Computed values

crystal  space group  system  functional  remark  result
indium zinc oxide (amorphous, 1 In per 3 Zn)  -  O atom (neighbours Zn at 1.91 Å (which has 4 O), Zn at 1.92 Å (3 O), Zn at 2.12 Å (5 O), Zn at 2.15 Å (5 O); 3.43 Å from the defect) at an O vacancy (charge +1; the missing O was bonded to 1 In and 3 Zn; nearest metals Zn at 1.9 Å, Zn at 2.0 Å, Zn at 2.4 Å, In at 2.6 Å and Zn at 3.1 Å)  LAK on r2SCAN geometries  not checked against measurements; a learned potential made the glass; it may ionize in a larger cell; this form is never the stable one in HSE06  isotropic ¹⁷O hyperfine constant a_iso -21.8 MHz; smallest-magnitude ¹⁷O A-tensor principal component -15.5 MHz; principal ¹⁷O hyperfine coupling constant of intermediate magnitude -15.6 MHz; ¹⁷O hyperfine principal value (largest in magnitude) -34.1 MHz
Ta  Im-3m, no. 229  Co_Ta  PBEsol on r2SCAN geometries  -  Co site moment, m(Co) 0.0 μ_B